DFT results

| compound | system | functional | remark | result |
|---|---|---|---|---|
| surface reaction H<sub>2</sub>O(ad) → OH(ad) + H(ad) on ethylbenzene-modified Ru(10-15) (1.8 molecules nm⁻²) | 1.69 nm² cell, PhEt: ethylbenzene | harmonic transition-state theory on RPBE//rev-vdW-DF2 | any barrier to entering the layer is left out | log10(reaction probability per collision from the gas) at 300 °C, site blocking by the layer ignored -5.1 |
| β-Si<sub>3</sub>N<sub>4</sub> | substitutional Tc impurity at the Si site (Tc<sub>Si</sub>), net spin 2 μB at charge +1 and 1 μB at charge 0 | HISS | such values missed their lab check | classical (Franck-Condon) emission energy for radiative electron capture at charge +1 4.02 eV; Franck-Condon photoionization energy for electron release from charge 0 5.31 eV; classical (Franck-Condon) emission energy for radiative hole capture at charge 0 1.31 eV; vertical absorption energy for exciting a valence band electron to the defect at charge +1 2.60 eV |
| amorphous phase of In-Ga-Zn-O with 2:1:2 cation stoichiometry | O atom (bonded to 1 In, 1 Ga and 1 Zn; 3.31 Å from the defect) at interstitial H (charge +1; as a hydroxyl; nearest metals Ga at 2.5 Å, Ga at 2.5 Å, Zn at 2.6 Å, In at 2.7 Å and In at 2.7 Å) | DFT-r2SCAN | not checked against measurements; a learned potential made the glass; includes a lasting rearrangement of the glass; without the cell's charged background, about 0.2 eV higher per unit of positive charge; with the core hole its sign may differ | O 1s BE shift (initial state only) vs. mean O BE of the defect-free film -0.27 eV; defect-induced initial-state shift in the O 1s binding energy of the same atom -0.06 eV |
| β-Ga<sub>2</sub>O<sub>3</sub> (010) surface without adsorbates | surface Ga atom (bonded to 4 O; level with the adsorbate-free surface's top heavy atom; one of 2 alike) beside intact adsorbed HCOOH, coverage 0.73 per nm² | r2SCAN ΔSCF on r2SCAN+rVV10 geometries | its lab check passed, but had no case like this; the surface is metastable, as it has a lower form; its calibration, in a metal, may not carry over; at best metastable, as a reacted form is lower; a bond of the surface opens | Ga 2p3/2 core ionization energy (relative to the vacuum level of the surface with no adsorbate, calibrated using one experimental peak) 1123.18 eV |